DFT (r2SCAN) predicts that La2TiIr4Ge3 (lanthanum titanium iridium germanide) (P-4m2, tetragonal) has a mean net atomic charge of La from Bader analysis of 1.59 e, a mean net atomic charge of Ti from Bader analysis of 1.39 e, a mean net atomic charge of Ir from Bader analysis of -1.25 e and a mean net atomic charge of Ge from Bader analysis of 0.14 e.
DFT (r2SCAN) gives Ti8V2Ir (C2/m) a mean net atomic charge of Ti from Bader analysis of 0.59 e, a mean net atomic charge of V from Bader analysis of -0.84 e and a mean net atomic charge of Ir from Bader analysis of -3.08 e.